1. fcc Ir in Fm-3m, +1.5% biaxial strain in the (111) plane, other dimensions held: DFT-LDA N(E) within ~0.2 eV of E_F 0.934 states/eV per atom, average Fermi velocity 7.799 10⁵ m/s, E(ε) − E(0) 18.26 meV atom⁻¹, mean in-plane normal stress in the tension-positive convention 13.50 GPa